Calculations on the gas-phase dissociative electron attachment e⁻ + SnEtCl → SnCl + C2H5⁻ with r2SCAN-D4//ωB97X-D3(BJ) (remark: not checked against measurements) yield a thermochemical reaction threshold ΔE(0 K) of 2.38 eV.
Calculations on a Zn atom (bonded to 5 O; 3.88 Å from the defect) at interstitial H (charge -1; as H on metal; nearest metals Ga at 1.6 Å, Ga at 2.4 Å, Zn at 2.4 Å, Zn at 2.9 Å and In at 3.2 Å) in non-crystalline In–Ga–Zn oxide with [In]:[Ga]:[Zn] = 5:1:6 with r2SCAN (remark: such values missed their lab check; a learned potential made the glass; usually not the lowest form at this charge; the sign means little, as η is near 1) yield a zinc-67 quadrupolar coupling C_Q of 26.3 MHz and an electric-field-gradient (EFG) asymmetry η of 0.95.
With ωB97X-D3(BJ), we obtain for gaseous BCl2(NH2) (name: aminodichloroborane) a distance from the boron centre to a ligand chlorine atom of 1.764 Å, a d(B–N) of 1.388 Å, a Cl-B-Cl bond angle of 119 ° and a Cl-B-N bond angle of 120 °.
With HSE06, we obtain for a Ga antisite on the N site in wurtzite GaN (spin state with total moment 1 μB for defect charge +3 and 2 μB for defect charge +2, metastable form of the defect at charge +2) (remark: one charge is never the lowest (negative U); one vibration describes it poorly; such values missed their lab check) a S (q = +3, from the q = +2 geometry) of 35, an accepting-mode phonon energy ħΩ for charge state +3, along the +3/+2 configuration coordinate of 21 meV, a S (q = +2, from the q = +3 geometry) of 86, an accepting-mode phonon energy ħΩ for charge state +2, along the +3/+2 configuration coordinate of 15 meV and a PL band width W(0 K) for electron capture by the +3 state of 0.35 eV.
Calculations on a freestanding HfO2 membrane with (100) faces and 8 cation layers, derived from the centrosymmetric Pbcn polymorph (bare slab, Miller indices for a 4.9 × 5.7 × 5.2 Å cell) with LDA on r2SCAN+rVV10 geometries (remark: not checked against measurements) yield a surface energy γ (mean of both faces) of 2.13 J m-2, a ΔE_tot w.r.t. the bulk P21/c phase of 678.8 meV per cation, an E(parent bulk) − E(monoclinic P21/c bulk) of 184.9 meV per cation and an abs. face-to-face vacuum-level offset of 0.00 eV.
Calculations on Si substituting for Mo at the Σ9 (114)[1-10] symmetric tilt grain boundary in bcc Mo (silicon at an areal density of one atom per 0.21 nm² of interface, tensile loading normal to the interface at 0 K, no transverse strain allowed, 36-site bicrystal with a minimum width of 4.5 Å and interfaces 14 Å apart) with PBEsol (remark: not checked against measurements; usually a few % past an instability) yield a peak normal stress σ_max in an ab initio tensile test of 27.4 GPa.
Calculations on the reaction [C5H14NSi]* + Mo(NMe2)4 → NMe2* + [C5H14NSi]Mo(NMe2)3* (Mo(NMe2)4 = tetrakis(dimethylamido)molybdenum) at a full inhibitor layer of (dimethylamino)trimethylsilane (bound by SiMe3(NMe2) → SiC5H14N* + ½ H2; 2.0 per nm²) on bare tungsten(110) (1.48 nm² supercell, gas pressure 10 Pa) with transition-state theory on r2SCAN+rVV10 (remark: not checked against measurements; with estimated vibrations) yield a log10 of the net rate per site in s⁻¹ at 150 °C, ignoring competing reactions of -30.7, a log10 of the net rate per site in s⁻¹ at 250 °C, ignoring competing reactions of -26.0 and a log10 of the net rate per site in s⁻¹ at 350 °C, ignoring competing reactions of -22.8.
Calculations on dissociation of adsorbed AlCl2 into AlCl* and Cl* on Al-terminated Al3Ti(110) with RPBE//rev-vdW-DF2 (remark: this method puts whole depositions too far uphill) yield a surface reaction energy ΔE, each adsorbate in its own cell of 0.27 eV.
Calculations on an O atom (bonded to 2 In, 1 Ga and 1 Zn; to 2 In and 1 Ga without the defect; 3.93 Å from the defect) at interstitial H (charge +1; as a hydroxyl; nearest metals Zn at 2.3 Å, Zn at 2.5 Å, Zn at 2.5 Å, In at 2.6 Å and In at 2.7 Å) in non-crystalline In–Ga–Zn oxide with [In]:[Ga]:[Zn] = 3:1:2 with HSE06 on r2SCAN geometries (remark: such values missed their lab check; a learned potential made the glass) yield a ¹⁷O QCC (C_Q) of 3.59 MHz.
Calculations on interstitial O at the coincidence interface of NiAl(110) with O-terminated α-quartz SiO2(0001) (1 solute per 1.74 nm², 15:8 surface unit cell match, twist angle 30°, SiO2 strain 2.9% and 0.8%) with r2SCAN (remark: this method missed its lab check; an idealized interface, with no sites tried inside the SiO2; the partner has distorted; the fracture surfaces are metastable; the conductor would break within itself first; the bare oxygen-rich face may have a lower form) yield an effect of solute on work of separation, per solute atom, Rice-Wang (positive = cohesion-enhancing, negative = embrittling), NiAl-side fracture surface carrying the solute of -0.80 eV and a change in Griffith work of interfacial separation due to the solute, per unit area, solute on the NiAl free surface after cleavage of -0.07 J m-2.
Calculations on WC (P-6m2) with PBEsol on rescaled r2SCAN geometries yield a bulk DOS at the Fermi level of 0.150 states/(eV atom).
Calculations on Pd2Zn (Pnma) with rev-vdW-DF2 (remark: not checked against measurements; counts from a falsely ferromagnetic state of an element) yield a formation energy from the elements of -0.46 eV atom⁻¹.
With RPBE//rev-vdW-DF2, we obtain for VF2 (P42/mnm) (remark: not checked against measurements; has imaginary modes; open d shells are described poorly without a U) an enthalpy of formation at 298 K from solid V and F2 gas at 1 bar (harmonic approximation) of -2.387 eV atom⁻¹.
Calculations on the intermediate in the aqueous oxidation of the Si-Si bond of Si(OH)F2-SiH3 (a cluster model of silicon) by HO2⁻ (3 further explicit waters, etchant at 1 mol/L, multistep oxidation; at this point: adduct) with ωB97M-V/SMD//B3LYP-D4 yield a WBI of the Si–Si bond to the leaving group of 0.84, a net atomic charge of the silicon centre from intrinsic atomic orbitals of 1.61 e and an IAO atomic charge on the departing Si atom of 0.26 e.
With rev-vdW-DF2//r2SCAN+rVV10, we obtain for an inhibitor layer of (dimethylamino)trimethylsilane (bound by SiMe3(NMe2) + H* → SiC3H9* + C2H7N) on methylated a-SiO2 (SiOCH model) with 2.8 Si-CH3 and 1.4 OH per nm² (simulation cell cross-section 1.45 nm²) (remark: r2SCAN+rVV10 missed its lab check on layers' densities and losses; another form might fill its gaps; one patch of a glass that a learned potential made; the slab may have a lower form) a number of molecules per unit area at saturation (until sites run out or further molecules gain over 0.5 eV less than the first) of 0.7 molecules per nm².
Calculations on the aqueous cleavage of the Ge-Si bond of GeH2(SiH3)-SiH3 (a cluster model of SiGe) by NH3 (3 further explicit waters, etchant at 1 mol/L, direct path with no adduct) with r2SCAN-D4/SMD//B3LYP-D4 (remark: this method missed its lab check; the change with temperature is unreliable; ωB97M-V's barriers for Ge and SiGe are far above those from measured etch rates) yield a log10 of the reaction rate per bond in 1/s from the Eyring equation at 80 °C with 1 M etchant of -14.1.
With dielectric-dependent range-separated hybrid r2SCAN, we obtain for W_S in free-standing monolayer Janus 2H-WSSe a preferred charge state when the Fermi level lies at the middle of the band gap of 0.00 e, a maximum stable defect charge q_max of 1 e and a q_min (stable charge states) of -1 e.
Calculations on the band of the Ge-H stretch of GeH bonded to three Si (one mode per cell) at the reacting site before the step H* + H* → H2(g) (at the two atoms of one dimer (Si-H and Ge-H)) on otherwise clean Si(001)-(2×1) surface (supercell cross-section 2.4 nm²) with r2SCAN+rVV10 (remark: not checked against measurements; this method's intensities are noisy on Si and Ge, and weak ones by twofold or more) yield an absolute IR intensity A per cell (E-field perpendicular to the surface) of 18 km/mol.
Calculations on the formation of Ti* and I* from TiI* on a γ-TiAl(110) slab terminated by its Al layer with optB88-vdW//rev-vdW-DF2 (remark: this method puts whole depositions too far uphill) yield a surface reaction energy ΔE, each adsorbate in its own cell of 0.84 eV.
With r2SCAN + T-matrix and Boltzmann transport, we obtain for a substitutional Al impurity in alpha-Ge (1E20 defects/cc, defect charge -1, free-carrier scattering off) (remark: this method missed its lab check on dopants that give free carriers) an average defect scattering rate of 0.5 THz phonons from mass contrast alone of 0.0042 ns⁻¹, an average defect scattering rate of 1 THz phonons from mass contrast alone of 0.070 ns⁻¹, an average defect scattering rate of 1.5 THz phonons from mass contrast alone of 0.42 ns⁻¹, an average defect scattering rate of 2 THz phonons from mass contrast alone of 2.6 ns⁻¹, an average defect scattering rate of 3 THz phonons from mass contrast alone of 16 ns⁻¹ and an average defect scattering rate of 4 THz phonons from mass contrast alone of 18 ns⁻¹.
With r2SCAN, we obtain for Ru (P63/mmc) (under a constant hydrostatic tension of 2 GPa, in tension along [2-1-10], other stresses relaxed, stress and strain counted from the hydrostatic state) an enthalpy change ΔH at a tensile strain of 13.8% of 238.1 meV atom⁻¹ and an enthalpy change ΔH at a tensile strain of 15% of 266.4 meV atom⁻¹.
Calculations on the reaction NH3(g) + CH3* → NH2* + CH4(g) (exchange with a surface group; the molecule's H atom bonds to the surface group's C atom, and the rest of the molecule stays on the surface) at a surface Ga atom on otherwise hydrogen-covered In0.25Ga0.75N(0001) surface (H on 3 of every 4 surface atoms, including a neighbouring Ga, 1.11 nm² slab cell) with r2SCAN+rVV10 (remark: one random arrangement of the alloy) yield a R(H-C) in the transition-state geometry, new bond of 1.29 Å, a TS bond length of the N–H bond that is cleaved of 1.51 Å, a TS bond length of the Ga–C bond that is cleaved of 2.24 Å and a lower bound on ν_imag at the transition state of 1016 cm^-1.
With rev-vdW-DF2 with HSE06 band edges, we obtain for the Ru interstitial in c-In2O3 (each chemical potential set to the energy per atom of the pure element) (remark: a lower state may be missing; an unsure finite-size correction; not checked against measurements) a defect formation energy with E_F halfway between the VBM and CBM of 1.43 eV and a favoured charge state with the Fermi energy at the middle of the band gap of 3 e.
With PBE0-D3(BJ)/SMD//B3LYP-D4 with 12 explicit outer waters, we obtain for the aqueous equilibrium [Cu(SO4)(H2O)5] + SO4²⁻ ⇌ [Cu(SO4)2(H2O)4]²⁻ + H2O (ligand, in any protonation state: sulfate) (remark: the same calculation in ωB97M-V/SMD missed its lab check; the method's mean absolute error on like measurements is 2.2 log units) a binding constant expressed as log10 K at 25 °C of 2.5.